Calculated properties

compound	space group	system	functional	remark	interstitial S–vacancy binding energy without zero-point correction (positive = attractive) [eV]	binding energy Eb between the vacancy and the S interstitial (zero-point vibrations included, positive if binding is favourable) [eV]
TaC (tantalum(IV) carbide)	#225	V_Ta–S complex, S environment: 5 Ta + 6 C, off-lattice host C	r²SCAN	not checked against measurements; the small cell strains the interstitial, raising its energy	4.12	4.12